| formula | symmetry | system | method | result |
|---|---|---|---|---|
| Sc2AuZn | P4/mmm | - | r2SCAN | volume per atom 18.9 Å³/atom |
| BaSr3In6Ga2Ge15 | R3 | - | r2SCAN | ΔH_f -0.28 eV/atom |
| WBO3 | P63/m | - | r2SCAN+U | total magnetic moment per atom 0.00 μB/atom |
| orthorhombic Pb2ZrTiO6 | Amm2, #38 | - | DD-RSH-CAM with spin-orbit coupling | calculated E_gap 4.01 eV |
| HfTaCP | P-6m2 | - | PBEsol | bulk modulus K 230 GPa |
| monoclinic LaAcBe2O5 | Cc, #9 | - | r2SCAN | static dielectric constant 32.3 |
| LiCa2AlSi2 | P21/m | - | r2SCAN | total magnetic moment per atom 0.00 μB/atom |
| Cu2ZnSiTeS3 | Cm | (010) surface | r2SCAN | surface formation energy 0.48 J/m^2 |